Calculated properties

Within rev-vdW-DF2, the reaction Ir(cod)(Cp)* → Ir(cyclo[CCH2CH2CHCHCH2CH2CH])(Cp)* + H* on Ir(111) (cod: 1,5-cyclooctadiene) (remark: this method puts whole depositions too far uphill) is found to have a reaction energy (each species adsorbed separately) of -2.67 eV.
Within PBE0-D3(BJ)//ωB97X-D3(BJ), gaseous TaO2H (name: hydridodioxotantalum) (remark: not checked against measurements) is found to have a vertical ionization energy of 10.48 eV, an adiabatic ionization energy (the cation is rearranged) of 7.84 eV, a vertical electron affinity of 2.11 eV, an adiabatic electron affinity of 2.20 eV and an anion vertical detachment energy of 2.45 eV.